DFT results

According to r2SCAN+rVV10, an isolated slab with 12 metal-atom layers built from bulk ferroelectric Pca21 HfO2 in the (011) orientation (polarized along c, with OH⁻ and H⁺ bound to the positive and negative surfaces respectively, each at a coverage of 1 per 37 Å²) (remark: not checked against measurements; sensitive to the arrangement of H; the k-mesh can miss a band edge) has a χ (bulk CBM, P⁺ surface) of 2.57 eV and an electron affinity of the P− face measured from the bulk E_C of 1.08 eV.